Calculated properties

Calculations on Ga3InTe2Se2 [Cm, No. 8] with TASK yield a reciprocal of the direction-averaged inverse hole effective mass of 0.407 m₀. Calculations on In2B2PAs3 [Cm] (-1.5% biaxial strain in the (010) plane) with r²SCAN yield an average volume per atom of 19.3 Å^3/atom.